amorphous InGaZnO4 of low density (5.53 g/cm³), O atom (bonded to 1 In, 1 Ga and 1 Zn at 1.91 to 2.13 Å), defect-free, quenched sample 2 by DFT-r2SCAN (remark: such values missed their lab check; a learned potential made the glass) → quadrupole coupling C_Q of ¹⁷O 5.35 MHz, field-gradient asymmetry η 0.45